First-principles data

With PBEsol on r2SCAN+rVV10 geometries, we obtain for a ferroelectric o-phase (Pca21) HfO$_2$ (001) layer between two grounded Ti-terminated TiN (111) contacts (8 cation planes thick, rock-salt TiN strained to fit the film, abrupt single-domain model, polarization counted from cubic fluorite, with 1/2 O removed and 1/2 F added for each outermost cation at its top interface, polarized toward the top interface) (remark: not checked against measurements; includes any change in the interface's reconstruction) an energy change from the stoichiometric interface (relative to O2 and F2 at 0 K, uncorrected) of 0.60 eV per O replaced.
Calculations on the short-circuited Pt/o-Hf$_{0.5}$Zr$_{0.5}$O$_2$/Pt heterostructure (polar Pca2_1 phase, all layers (111)-oriented) (6 cation planes thick, ordered alloy, fcc Pt strained to fit the film, abrupt single-domain model, polarization counted from cubic fluorite, with 1/2 O removed and 1/2 N added for each outermost cation at its top interface, polarized away from the top interface) with r2SCAN+rVV10 (remark: not checked against measurements; an energy is sensitive to the k-mesh; an electrode reconstructed in the reference capacitor; includes any change in the interface's reconstruction) yield an energy change from the stoichiometric interface (relative to O2 and N2 at 0 K, uncorrected) of 3.32 eV per O replaced.
Calculations on a short-circuited Ru(0001)/HfO$_2$(111)/Ru(0001) capacitor with a polar Pca2_1 film (6 cation planes thick, hcp Ru strained to fit the film, abrupt single-domain model, polarization counted from cubic fluorite, with 1/2 O removed and 1/2 N added for each outermost cation at its top interface, polarized away from the top interface) with RPBE on r2SCAN+rVV10 geometries (remark: not checked against measurements; includes any change in the interface's reconstruction) yield an energy change from the stoichiometric interface (relative to O2 and N2 at 0 K, uncorrected) of 2.28 eV per O replaced.
Calculations on a ferroelectric o-phase (Pca21) Hf$_{0.5}$Zr$_{0.5}$O$_2$ (001) layer between two grounded Ta-terminated TaN (111) contacts (8 cation planes thick, ordered alloy, rock-salt TaN strained to fit the film, abrupt single-domain model, polarization counted from cubic fluorite, with 1/2 O removed and 1/2 N added for each outermost cation at its top interface, polarized toward the top interface) with LDA on r2SCAN+rVV10 geometries (remark: not checked against measurements; an electrode reconstructed; an electrode reconstructed in the reference capacitor; includes any change in the interface's reconstruction) yield an energy change from the stoichiometric interface (relative to O2 and N2 at 0 K, uncorrected) of 2.10 eV per O replaced.
With spin-polarized r2SCAN+rVV10 on geometries relaxed without spin, we obtain for a shorted capacitor of polar (Pca21) Hf0.5Zr0.5O2 (001) between Ti-ended TiN(111) electrodes (8 cation planes thick, ordered alloy, rock-salt TiN strained to fit the film, abrupt single-domain model, polarization counted from cubic fluorite, with 1/2 O removed and 1/2 N added for each outermost cation at its top interface, polarized toward the top interface) (remark: not checked against measurements; the film became distorted at an interface; the reference film became distorted at an interface; includes any change in the interface's reconstruction) an energy change from the stoichiometric interface (relative to O2 and N2 at 0 K, uncorrected) of 1.80 eV per O replaced.
With LDA on r2SCAN+rVV10 geometries, we obtain for a RuAl(110)/Pca2_1-Hf$_{0.5}$Zr$_{0.5}$O$_2$(001)/RuAl(110) heterostructure under short-circuit boundary conditions (8 cation planes thick, ordered alloy, CsCl-type RuAl strained to fit the film, abrupt single-domain model, polarization counted from cubic fluorite, with 1/2 O removed and 1/2 F added for each outermost cation at its top interface, polarized away from the top interface) (remark: not checked against measurements; includes any change in the interface's reconstruction) an energy change from the stoichiometric interface (relative to O2 and F2 at 0 K, uncorrected) of 0.37 eV per O replaced.